## (-111)-oriented monoclinic HfO2 after surface hydroxylation (2.3 × 10¹⁴ terminal and 2.3 × 10¹⁴ bridging OH groups/cm²), surface O atom (bonded to 2 Hf, and to Al of the adsorbate; 0.7 Å below the adsorbate-free surface's top heavy atom) beside the adsorbed product of the step O-AlMeCl* + H2O → O-AlCl(OH)* + CH4 (earlier: AlMe2Cl monomer binds at O-H and loses Me as CH4), adsorbate coverage of 0.76 per nm²
r2SCAN+rVV10 results
remark: the product may have lower forms
distance from O to its nearest bonded Hf neighbour: 2.03 Å
maximum O–Hf bond length: 2.19 Å
O(surface)-Al(adsorbate) bond distance: 1.73 Å

## cation-deficient wurtzite ZnO with 2.08% of cation sites vacant to compensate Ge on 2.08% of cation sites, fully relaxed, one Zn46GeO48 SQS, lowest unconstrained polarization switching pathway found for 48 f.u.
r2SCAN+rVV10 results
remark: not checked against measurements
barrier height for polarization switching: 59.1 meV per formula unit

## amorphous In-Zn mixed oxide with a molar In-to-Zn ratio of 1:2, O atom (neighbours Zn at 1.91 Å (which has 4 O), Zn at 2.00 Å (5 O), In at 2.11 Å (6 O), Zn at 2.40 Å (5 O)), non-defective cell, melt-quench realization 3
HSE06 ΔSCF on r2SCAN geometries results
remark: not checked against measurements; a learned potential made the glass
XPS chemical shift ΔEb of the O 1s level relative to its mean in the defect-free film: -0.89 eV

## sapphire (Al2O3), C atom occupying an Al lattice site, spin state with total moment 1 μB for defect charge 0 and 0 μB for defect charge -1
DD-r2SCAN results
remark: it has rearranged away from the named sites; such barriers missed their lab check, and real ones can be far lower
classical electron-capture energy barrier from the crossing of the configuration-coordinate curves, initial charge 0: 0.19 eV
Marcus barrier for conduction-band electron capture by the 0 charge state: 0.09 eV
classical activation energy for hole capture at charge -1, from the CC diagram: 1.82 eV
Marcus activation energy for hole capture by the defect in charge state -1: 0.98 eV

## SiO2/GaN (polar faces), N atom (bonded to 1 Si at 1.69 Å and 3 Ga at 1.98 to 2.04 Å; bonded to the added Si; 1.5 Å into the GaN from the interface at the Ga face (0001) of GaN) at a Ga dangling bond (backed by three N) with Si in place of the Ga (charge +2; 1.3 Å into the GaN from the interface at the Ga face (0001) of GaN) in a stack
HSE06 ΔSCF results
remark: atoms' shifts narrowly missed their lab check; one small model of the interface
N 1s BE shift vs. the same atom without the defect: 1.90 eV

## rutile TiO2, Ag atom occupying a Ti lattice site, charge 0, spin 1/2, about D2h symmetry, nucleus: Ag with 6 O at 2.00 to 2.09 Å, part of the defect and with the most spin
PBEsol on HSE06 geometries results
remark: this charge is never the stable one
spin density integrated over the atom's Voronoi cell: 0.338 electrons

## one adsorbed V atom on an Cu(100) substrate
r2SCAN+rVV10 results
dTS(ad–Cu), shortest, lowest-barrier hop: 2.41 Å
height h at the TS of the most favorable hop, above the top atom of the clean surface: 1.91 Å
Bader charge at the saddle point for the most favorable hop: 0.66 e
size of the adatom's Hirshfeld spin moment at the activated state of the easiest hop: 3.36 μB

## amorphous-phase GeSe2, one CO molecule, bottleneck of one cell, d(center–nearest atom) = 2.44 Å in the unperturbed host, guest–host d_min = 2.56 Å for C···Se
rev-vdW-DF2 on r2SCAN+rVV10 geometries results
remark: not checked against measurements; a learned potential made the glass; a lower path may be missing
permeation barrier (highest point on the lowest-barrier path through the glass, relative to the free gas): 0.74 eV

## C solute diffusion along the fcc-Au Σ7 (321)/[-111] symmetric tilt GB
DFT (r2SCAN) results
remark: this method missed its lab check
energy of substitutional C above the most favourable C configuration there: 0.36 eV
interstitial C energy relative to the most stable C site there: 0.00 eV

## PdSi (Pnma), MnP-type structure, axes b < a < c, in shear on (010) along [100], other stresses relaxed
DFT (r2SCAN) results
elastic strain energy per atom at a shear strain of 1.4%: 0.7 meV/atom
elastic strain energy per atom at a shear strain of 3.5%: 4.6 meV/atom
elastic strain energy per atom at a shear strain of 7%: 17.8 meV/atom
elastic strain energy per atom at a shear strain of 10.5%: 38.0 meV/atom
elastic strain energy per atom at a shear strain of 14%: 63.3 meV/atom
elastic strain energy per atom at a shear strain of 17.5%: 90.7 meV/atom

## hexagonal La2O3, defect pair of H in an interstitial position and a Ge atom occupying a La lattice site, charge +1, spin 1/2, about Cs symmetry, nucleus: La with 7 O at 2.34 to 2.66 Å, 3.45 Å from the atom with the most spin
hybrid DFT (HSE06) results
remark: this charge is never the stable one; the isotropic part lacks core polarization
smallest-magnitude principal value of the HFC tensor A(¹³⁹La): 14.2 MHz
¹³⁹La A-tensor principal component (intermediate in magnitude): 14.6 MHz
principal ¹³⁹La hyperfine coupling of largest magnitude: 15.9 MHz

## β-Si3N4 (P63/m, hexagonal), defect pair of H in an interstitial position and H in an interstitial position, spin state with total moment 1 μB for defect charge -1 and 0 μB for defect charge -2, metastable form of the defect at charge -1
HISS results
remark: one charge is never the lowest (negative U); the pair isn't bound at some charges
ΔQ (-1/-2): 1.47 amu^½ Å
largest single-atom relaxation between charge states -1 and -2: 0.31 Å

## amorphous In-Zn oxide (In:Zn = 2:1), In atom (bonded to 5 O at 2.03 to 2.24 Å), defect-free, quenched sample 6
DFT (r2SCAN) results
remark: such values missed their lab check, which had only other elements; a learned potential made the glass
indium-115 quadrupolar coupling C_Q: -268 MHz
asymmetry parameter η of the electric field gradient tensor: 0.65

## a shorted capacitor of wurtzite ZnO (0001) between V-ended VN(111) electrodes, 8 cation planes thick, rock-salt VN strained to fit the film, single domain
LDA on r2SCAN+rVV10 geometries results
remark: the same calculation in HSE06 missed its lab check; an electrode reconstructed; an interface reacted; carriers spilled into the film in r2SCAN+rVV10, so barriers and fields reflect a pinned band edge, not the interface
conduction-band offset from the electrode Fermi level (P away from the interface): -1.08 eV
electron injection barrier at the electrode to which the polarization points: -0.13 eV
φBp at the interface where P points from the electrode into the film: 1.83 eV
hole Schottky barrier height with polarization pointing toward the interface: 0.88 eV

## (0001)-oriented SiO2 in the α-quartz phase with an uncovered, siloxane-bridged surface, reaction Ta(NMe2)5 → Ta(NMe2)4* + NMe2* (dissociative adsorption), simulation cell of area 1.44 nm²
r2SCAN+rVV10 results
remark: another bond may react more easily; may be largely strain
ZPE contribution to the product energy relative to the separated reactants: 0.02 eV

## N2H4* dissociation to 2 NH2* on the Mo(321) surface covered with 1.2 C6H6 per nm², A = 1.67 nm²
harmonic transition-state theory on rev-vdW-DF2 results
remark: this method missed its lab check on clean surfaces' barriers; any barrier to entering the layer is left out; no saddle was found on the path
log10(reaction probability per collision from the gas) at 300 °C, site blocking by the layer ignored: 0.0